Simulation summary

## K4RuN6O12 in R-3, neutral O vacancy (4-fold site), 46-atom cell, from the pure elements
r2SCAN meta-GGA results
energy of formation: 2.45 eV

## magnesium scandium hafnium nitride (MgSc6HfN8) in C2/m, no. 12, neutral Li_i defect, pure-element reservoirs, 48-atom supercell
PET-OMAD-S (machine-learned potential) results
energy of formation: 2.08 eV